{"formula": "ScKTe2", "sg": "#164", "xc": "PBEsol", "Debye temperature from elastic constants [K]": 218.0}
{"formula": "InFeF6", "sg": "P-1", "xc": "PBEsol", "Debye temperature from elastic constants [K]": 328.9}
{"formula": "Nb4Mo3Ir", "sg": "#47", "xc": "PBEsol", "Debye temperature from elastic constants [K]": 387.4}
{"formula": "Ca2Hf3O8", "sg": "#12", "xc": "PBEsol", "Debye temperature from elastic constants [K]": 386.5}